First-principles data

We ran DFT (PBEsol) on BaPTe₃ (space group P2₁/c) (remark: doubtful) and found that its hole mass (harmonic mean over directions) is 0.701 m_e. We ran DFT (PBE) on YAl3O6 (space group C2/m) (remark: doubtful) and found that its hole mass (harmonic mean over directions) is 1.803 m_e. When Ca₂PBr (space group P6̄m2) is calculated with DFT (PBEsol) (remark: doubtful), the hole mass (harmonic mean over directions) is 0.877 m_e. When SrAl₂ZrO₆ (space group R32) is calculated with r2SCAN meta-GGA (remark: doubtful), the hole mass (harmonic mean over directions) is 1.914 m_e. We ran DFT (PBEsol) on ordered Ge₀.₂Si₀.₈C (space group Imm2) (at the lattice parameters of SnSi₄C₅) and found that its hole mass (harmonic mean over directions) is 0.514 m_e. We ran RPBE on B₂PN (space group P4̄m2) and found that its hole mass (harmonic mean over directions) is 0.289 m_e. We ran DFT (PBE) on Al₃As₂Sb (space group I4̄m2) and found that its hole mass (harmonic mean over directions) is 0.211 m_e. We ran DFT (PBEsol) on Cs₂TiCl₆ (space group Fm3̄m) (4.5 GPa) (remark: doubtful) and found that its hole mass (harmonic mean over directions) is 1.740 m_e. When Li₂PdH₄ (space group I4/mmm) is calculated with DFT-LDA, the hole mass (harmonic mean over directions) is 1.094 m_e. We ran DFT (PBE) on NaK3S2 (space group Fd-3m) and found that its hole mass (harmonic mean over directions) is 2.777 m_e. When KYHf₂O₆ (space group Amm2) is calculated with DFT (PBEsol), the hole mass (harmonic mean over directions) is 1.567 m_e. When ScTaO4 (space group P21) (on the lattice of YTaO4) is calculated with mBJ (remark: doubtful), the hole mass (harmonic mean over directions) is 3.443 m_e.